H-covered Si(100)-p(2×1) with all dimers doubly occupied (one H per dimer Si), Hf atom (bonded to 4 Cl and H) of intact adsorbed HfCl4, coverage 0.85 × 10¹⁴ cm⁻² by r2SCAN on r2SCAN+rVV10 geometries → ground-state q_Bader(Hf) 2.31 e
a-InGaZnO (In:Ga:Zn = 1:4:1), O atom (bonded to 2 Ga and 1 Zn at 1.83 to 1.90 Å), defect-free, melt-quenched sample 2 by LAK on r2SCAN geometries (remark: such values missed their lab check; a learned potential made the glass) → ¹⁷O quadrupole coupling C_Q (eQV_zz/h) 4.44 MHz
wurtzite AlN with Zn on 8.33% of the cation sites and Ti on 8.33% of the cation sites, (0001) film at 0% biaxial strain, one quasi-random Al40Zn4Ti4N48 cell, single domain by PBEsol (remark: not checked against measurements) → elastic constant C11 347 GPa, elastic constant C12 140 GPa, elastic constant C13 116 GPa, elastic constant C33 304 GPa, elastic constant C44 100 GPa
MoSi2-type Hf2Cu in I4/mmm, r2SCAN structure by PBEsol + Boltzmann transport with a constant mean free path (remark: the same calculation in r2SCAN missed its lab check; a component's sign depends on the scattering that is assumed) → ordinary low-field Hall coefficient RH for B ∥ a at 295 K (negative for electrons) -4.98 ×10⁻¹⁰ m³/C, RH (ordinary, B → 0, B ∥ c, T = 295 K, negative if electron-like) -2.00 ×10⁻¹⁰ m³/C, low-field ordinary Hall constant at 295 K, averaged over field directions (positive if hole-like) -3.98 ×10⁻¹⁰ m³/C
(0001)-oriented β-Si3N4 with surface concentrations of 6.0 × 10¹⁴ NH2/cm² and 6.0 × 10¹⁴ NH/cm², C atom (in C9H21O3Ti; bonded to H, O and 2 C; one of 3 alike) of the adsorbed product of the step N-H* + Ti(OiPr)4 → N-Ti(OiPr)3* + iPrOH, coverage 0.67 × 10¹⁴ cm⁻² by r2SCAN on r2SCAN+rVV10 geometries (remark: the product may have lower forms) → ground-state q_Bader(C) 0.56 e, Bader charge on core-ionised C, counting the hole's positive charge -0.55 e, core-hole-induced increase in the adsorbate's Bader electron count (overestimates CT) 0.13, range of initial-state C 1s core-level shifts among like atoms (max − min) 0.18 eV
Ru(C2H5)Cp(CO)2 adsorbed on Ru(0001) precovered with 5.0 O per nm², 1.59 nm² surface supercell by r2SCAN+rVV10//rev-vdW-DF2 (remark: the same calculation in rev-vdW-DF2 missed its lab check on clean surfaces) → adsorption energy, with more negative values meaning stronger binding -2.60 eV, weakening of adsorption relative to the clean surface (positive if weaker) 0.71 eV
stack of La-doped HfO2/SiO2 on Si(001), interface 4, the lower (001) face of Si against SiO2 by HSE06 (remark: one small model of the interface; this method missed its lab check) → valence band offset, E_VBM(Si) − E_VBM(a-SiO2) 3.70 eV, CBO, CBM of a-SiO2 minus CBM of Si 2.65 eV
polar orthorhombic (Pca21) Hf0.5Zr0.5O2 with In on 3.12% of the cation sites and Ta on 3.12% of the cation sites, all stresses relaxed to zero, one SQS model Hf15Zr15InTaO64, homogeneous (not domain-wall) switching with polar and spacer layers swapped by LDA (remark: not checked against measurements; another path to the same state is lower) → ΔEsw (switching barrier) 132.3 meV per formula unit